Simulation summary

| Formula | Case | Method | Remark | Result |
|---|---|---|---|---|
| gas-phase reaction RuO4 + Si(OH)3(Si(OH)3) → RuO2(OSi(OH)3)2 | second reactant: a molecular model of an oxygen vacancy, which is an Si-Si bond; surface modeled: silica | PBE0-D3(BJ) on a saddle from the learned potential OrbMol-v2 | not checked against measurements; DFT didn't confirm this saddle | electronic energy change from the separated reactants to the transition structure on the singlet potential energy surface 3.5 kJ/mol |
| otherwise H-terminated 4H-SiC(000$\bar{1}$) with bilayer steps | reaction SiCl3CH3(g) → SiCl2CH3* + Cl* (dissociative adsorption; SiCl2CH3 goes to the C atom and Cl to the Si atom) at an atom of a step's edge and a top atom bonded to it (bare Si and bare C), 2.62 nm² supercell | RPBE//r2SCAN+rVV10 | not checked against measurements | adsorption energy before reaction, E(adsorbed) − E(separated) 0.15 eV; energy of the product relative to the separated reactants -1.79 eV |
| amorphous SiO$_{2}$ surface with an OH density of 4.1 nm⁻² | reaction O-H* + Ru(tmm)(CO)3 → O-Ru(CO)3(tmm·H)* (Ru(tmm)(CO)3 = tricarbonyl(trimethylenemethane)ruthenium) at a full inhibitor layer of CF3COOH (bound by CF3COOH + OH* → C2O2F3* + H2O; 3.4 per nm²), less one molecule per cell,, 1.45 nm² periodic slab, gas held at 10 Pa | transition-state theory on rev-vdW-DF2//r2SCAN+rVV10 | not checked against measurements; from a constrained structure, not a true saddle; one patch of a glass that a learned potential made; the slab has a lower form; with estimated vibrations | Arrhenius activation energy of the reaction from the adsorbed state at 250 °C 1.24 eV; log10 of the surface reaction rate constant relative to the adsorbed state, k in s⁻¹, T = 250 °C 0.0; log10 of the reverse rate constant in s⁻¹ at 250 °C 5.1; log10(forward TOF / s⁻¹) at 250 °C, without the back reaction -9.3 |
| pristine monoclinic ZrO$_{2}$($\bar{1}$11) | surface Zr atom (bonded to 6 O, and to N of the adsorbate; 0.8 Å below the adsorbate-free surface's top heavy atom) beside intact adsorbed SiMe2(NMe2)2, adsorption density 0.75 nm⁻² | HSE06 ΔSCF on r2SCAN+rVV10 geometries | its lab check passed, but had no case like this; less sure for a transition metal in a compound | ΔE$_{B}$(Zr 3d5/2) relative to the substrate line -0.14 eV |